DFT results

compound	system	functional	remark	average absolute ¹¹⁵In quadrupole coupling constant C_Q over 18 sites occupied by In [MHz]	¹¹⁵In quadrupole coupling e²qQ/h (C_Q), smallest magnitude among 18 sites occupied by In [MHz]	highest absolute value of C_Q(¹¹⁵In) across 18 sites occupied by indium [MHz]	variability (1 SD) in the magnitude of the ¹¹⁵In QCC (C_Q) across 18 In-occupied sites [MHz]	unsigned ¹¹⁵In QCC (C_Q), avg. of the 8 sites with In–O CN of 4 [MHz]	unsigned ¹¹⁵In QCC (C_Q), avg. of the 8 sites with In–O CN of 5 [MHz]
amorphous InGaZnO4 (cooled at 3 K/ps)	metal with a share of the trapped electrons at an O vacancy (charge 0)	r2SCAN meta-GGA	such values missed their lab check, which had only other elements; a learned potential made the glass; some sites may ionize in a larger cell; some sites include a lasting rearrangement of the glass	259	68	471	117	267	205